- BaOs2O6 (space group P-31m): GGA-PBEsol elastic stiffness coefficient c33 90.43 GPa, elastic stiffness coefficient c44 32.75 GPa, polycrystalline Poisson's ratio ν (Hill average) 0.358, isotropic aggregate VP 4.279 km s⁻¹, polycrystalline shear wave velocity 2.010 km s⁻¹, Debye temperature derived from elastic moduli 273.8 K
- ScRh2Si2 (space group I4/mmm): vdW-DF2 elastic stiffness coefficient c33 240.8 GPa, elastic stiffness coefficient c44 49.64 GPa, polycrystalline Poisson's ratio ν (Hill average) 0.303, isotropic aggregate VP 5.958 km s⁻¹, polycrystalline shear wave velocity 3.169 km s⁻¹, Debye temperature derived from elastic moduli 413.3 K
- Lu4N3 (space group I4/mmm): GGA-PBEsol elastic stiffness coefficient c33 305.4 GPa, elastic stiffness coefficient c44 108.3 GPa, polycrystalline Poisson's ratio ν (Hill average) 0.195, isotropic aggregate VP 5.064 km s⁻¹, polycrystalline shear wave velocity 3.118 km s⁻¹, Debye temperature derived from elastic moduli 415.7 K
- CaScCu2Ge2 (space group P-3m1): GGA-PBEsol elastic stiffness coefficient c33 101.2 GPa, elastic stiffness coefficient c44 40.76 GPa, polycrystalline Poisson's ratio ν (Hill average) 0.229, isotropic aggregate VP 5.173 km s⁻¹, polycrystalline shear wave velocity 3.066 km s⁻¹, Debye temperature derived from elastic moduli 387.8 K
- Al6N5P (space group P31m): GGA-PBEsol elastic stiffness coefficient c33 318.4 GPa, elastic stiffness coefficient c44 87.34 GPa, polycrystalline Poisson's ratio ν (Hill average) 0.264, isotropic aggregate VP 9.841 km s⁻¹, polycrystalline shear wave velocity 5.570 km s⁻¹, Debye temperature derived from elastic moduli 811.9 K
- Pb3HgSe4 (space group P4/mmm): GGA-PBEsol elastic stiffness coefficient c33 109.7 GPa, elastic stiffness coefficient c44 13.55 GPa, polycrystalline Poisson's ratio ν (Hill average) 0.315, isotropic aggregate VP 3.148 km s⁻¹, polycrystalline shear wave velocity 1.635 km s⁻¹, Debye temperature derived from elastic moduli 181.5 K
- BaAgSi3 (space group I4mm): GGA-PBEsol elastic stiffness coefficient c33 119.2 GPa, elastic stiffness coefficient c44 61.82 GPa, unscreened plasma energy averaged over polarisation directions 4.988 eV, intraband plasma frequency ωp (E ∥ ab) 5.857 eV, c-axis Drude plasma frequency 2.453 eV, ρ × λ (directional average) 19.22 10⁻¹⁶ Ω m²
- Mg2GeSe4 (space group I-42m): GGA-PBEsol elastic stiffness coefficient c33 29.61 GPa, elastic stiffness coefficient c44 17.79 GPa, polycrystalline Poisson's ratio ν (Hill average) 0.331, isotropic aggregate VP 3.294 km s⁻¹, polycrystalline shear wave velocity 1.654 km s⁻¹, Debye temperature derived from elastic moduli 184.0 K
- SrAg2Al2 (space group I4/mmm): GGA-PBEsol elastic stiffness coefficient c33 83.16 GPa, elastic stiffness coefficient c44 15.42 GPa, unscreened plasma energy averaged over polarisation directions 5.610 eV, intraband plasma frequency ωp (E ∥ ab) 5.326 eV, c-axis Drude plasma frequency 6.139 eV, ρ × λ (directional average) 11.96 10⁻¹⁶ Ω m²
- Ta3W2Nb (space group P4/mmm): GGA-PBEsol elastic stiffness coefficient c33 328.6 GPa, elastic stiffness coefficient c44 59.06 GPa, polycrystalline Poisson's ratio ν (Hill average) 0.372, isotropic aggregate VP 4.407 km s⁻¹, polycrystalline shear wave velocity 1.988 km s⁻¹, Debye temperature derived from elastic moduli 260.3 K
- LuNa2GaS4 (space group I-4): GGA-PBEsol elastic stiffness coefficient c33 22.94 GPa, elastic stiffness coefficient c44 12.43 GPa, polycrystalline Poisson's ratio ν (Hill average) 0.382, isotropic aggregate VP 3.232 km s⁻¹, polycrystalline shear wave velocity 1.410 km s⁻¹, Debye temperature derived from elastic moduli 161.4 K
- Ba2SeH2 (space group I4/mmm): HSE elastic stiffness coefficient c33 63.09 GPa, elastic stiffness coefficient c44 12.24 GPa, polycrystalline Poisson's ratio ν (Hill average) 0.290, isotropic aggregate VP 3.470 km s⁻¹, polycrystalline shear wave velocity 1.887 km s⁻¹, Debye temperature derived from elastic moduli 216.5 K
- Ga2Al2As3Bi (space group R3m): GGA-PBEsol elastic stiffness coefficient c33 118.0 GPa, elastic stiffness coefficient c44 28.43 GPa, polycrystalline Poisson's ratio ν (Hill average) 0.280, isotropic aggregate VP 4.412 km s⁻¹, polycrystalline shear wave velocity 2.439 km s⁻¹, Debye temperature derived from elastic moduli 277.4 K
- CaMgZn2Al2 (space group P-3m1): GGA-PBEsol elastic stiffness coefficient c33 76.18 GPa, elastic stiffness coefficient c44 17.41 GPa, unscreened plasma energy averaged over polarisation directions 5.349 eV, intraband plasma frequency ωp (E ∥ ab) 5.438 eV, c-axis Drude plasma frequency 5.168 eV, ρ × λ (directional average) 14.04 10⁻¹⁶ Ω m²
- Ti6Mn4CoPd (space group I4/mmm): GGA-PBEsol elastic stiffness coefficient c33 338.4 GPa, elastic stiffness coefficient c44 38.00 GPa, polycrystalline Poisson's ratio ν (Hill average) 0.354, isotropic aggregate VP 6.262 km s⁻¹, polycrystalline shear wave velocity 2.974 km s⁻¹, Debye temperature derived from elastic moduli 422.8 K
- Sr2PBr (space group I4_1/amd): GGA-PBEsol elastic stiffness coefficient c33 49.04 GPa, elastic stiffness coefficient c44 16.80 GPa, highest Γ-point phonon frequency of the simulation cell 256.1 cm-1, polycrystalline Poisson's ratio ν (Hill average) 0.231, isotropic aggregate VP 4.049 km s⁻¹, polycrystalline shear wave velocity 2.396 km s⁻¹
- Zr8Co2CuNi (space group P422): GGA-PBEsol elastic stiffness coefficient c33 169.4 GPa, elastic stiffness coefficient c44 29.32 GPa, polycrystalline Poisson's ratio ν (Hill average) 0.401, isotropic aggregate VP 4.662 km s⁻¹, polycrystalline shear wave velocity 1.892 km s⁻¹, Debye temperature derived from elastic moduli 244.5 K
- In2SbSe (space group P4/mmm): GGA-PBEsol elastic stiffness coefficient c33 130.3 GPa, elastic stiffness coefficient c44 22.86 GPa, polycrystalline Poisson's ratio ν (Hill average) 0.296, isotropic aggregate VP 3.739 km s⁻¹, polycrystalline shear wave velocity 2.012 km s⁻¹, Debye temperature derived from elastic moduli 226.1 K
- NaInO2 (space group R-3m): GGA-PBEsol elastic stiffness coefficient c33 144.6 GPa, elastic stiffness coefficient c44 43.59 GPa, polycrystalline Poisson's ratio ν (Hill average) 0.253, isotropic aggregate VP 5.584 km s⁻¹, polycrystalline shear wave velocity 3.210 km s⁻¹, Debye temperature derived from elastic moduli 457.9 K
- YIrNiP2 (space group I-4m2): GGA-PBEsol elastic stiffness coefficient c33 281.6 GPa, elastic stiffness coefficient c44 82.08 GPa, unscreened plasma energy averaged over polarisation directions 3.922 eV, intraband plasma frequency ωp (E ∥ ab) 3.212 eV, c-axis Drude plasma frequency 5.053 eV, ρ × λ (directional average) 13.50 10⁻¹⁶ Ω m²
- TaNb5C3 (space group R3): GGA-PBEsol elastic stiffness coefficient c33 447.9 GPa, elastic stiffness coefficient c44 66.63 GPa, polycrystalline Poisson's ratio ν (Hill average) 0.329, isotropic aggregate VP 6.324 km s⁻¹, polycrystalline shear wave velocity 3.195 km s⁻¹, Debye temperature derived from elastic moduli 444.8 K
- La2Rh2AlSi (space group P4mm): GGA-PBEsol elastic stiffness coefficient c33 88.48 GPa, elastic stiffness coefficient c44 23.24 GPa, polycrystalline Poisson's ratio ν (Hill average) 0.277, isotropic aggregate VP 4.222 km s⁻¹, polycrystalline shear wave velocity 2.345 km s⁻¹, Debye temperature derived from elastic moduli 280.7 K
- RhPtRuAl3 (space group P4mm): GGA-PBEsol elastic stiffness coefficient c33 377.4 GPa, elastic stiffness coefficient c44 109.8 GPa, polycrystalline Poisson's ratio ν (Hill average) 0.298, isotropic aggregate VP 5.926 km s⁻¹, polycrystalline shear wave velocity 3.180 km s⁻¹, Debye temperature derived from elastic moduli 444.4 K
- HfZr2VN4 (space group P3m1): GGA-PBEsol elastic stiffness coefficient c33 544.7 GPa, elastic stiffness coefficient c44 101.7 GPa, polycrystalline Poisson's ratio ν (Hill average) 0.285, isotropic aggregate VP 7.159 km s⁻¹, polycrystalline shear wave velocity 3.928 km s⁻¹, Debye temperature derived from elastic moduli 588.9 K